Computed values

Compound; Symmetry; Theory; Remark; Result
triclinic C₁₆H₁₇ClO₄; P1̄, no. 2; r2SCAN + SOC; -; "VB spin splitting 0.00 meV; linear spin-splitting coefficient for holes 0.00 eV Å; spin splitting Δ_CB 0.00 meV; SOC-induced spin-splitting parameter α (conduction band) 0.00 eV Å"
monoclinic Ag₂SiF₈; C2/m, no. 12; r²SCAN; -; atomic volume 13 A^3/atom
monoclinic TiPd₈Sb₂; C2/m, no. 12; r²SCAN; -; "closest Pd–Sb contact distance 2.63 angstrom; closest Ti–Pd contact distance 2.69 angstrom"
cubic Fr₂KYBr₆; Fm3̄m, no. 225; r2SCAN+rVV10; -; "density of states effective mass for electrons 4.1 mₑ; effective density of states in the conduction band at 300 K 2.1e+20 cm^-3; energy distance from the lowest conduction band to the next 0.00 eV; m_h 2.3 mₑ; hole density-of-states effective mass 8.5 mₑ; effective valence band density of states (300 K) 6.2e+20 cm^-3"
hexagonal Hf₄AuSnN₂; P6̄m2, no. 187; r²SCAN; metallic, and in good metals electrons carry most of the heat; "Wiedemann–Franz estimate of κ_e at T = 300 K 16 W m⁻¹ K⁻¹; bulk-to-shear modulus ratio 1.98; longitudinal acoustic velocity 4.67 km s⁻¹; transverse wave speed c_T 2.57 km s⁻¹; mean sound velocity v_m 2.86 km s⁻¹; T_D 336 K; lower limit of lattice thermal conductivity 0.85 W m⁻¹ K⁻¹"
tetragonal CeCu₄Al₈; I4/mmm, no. 139; r²SCAN; -; DOS at E_F 0.29 per eV per atom
tetragonal Nb₆CrRh; I4/mmm, no. 139; r²SCAN; -; "mean Bader atomic volume of niobium 16.5 Å³; mean Bader atomic volume of chromium 14.4 Å³; mean Bader atomic volume of rhodium 20.2 Å³"
monoclinic C₁₆H₁₈ClNO₂; P2₁, no. 4; r2SCAN+rVV10; -; "closest H–N contact distance 1.04 angstrom; closest C–H contact distance 1.08 angstrom; closest C–O contact distance 1.25 angstrom; shortest C–C distance 1.39 angstrom; closest C–Cl contact distance 1.74 angstrom"